atomic F on Si-terminated Mo3Si(110) with 5.9 F per nm² preadsorbed, 1.35 nm² cell | rev-vdW-DF2 | smallest bond length between F of the adsorbate and Si of the surface 1.68 Å | smallest bond length between F of the adsorbate and Mo of the surface 2.44 Å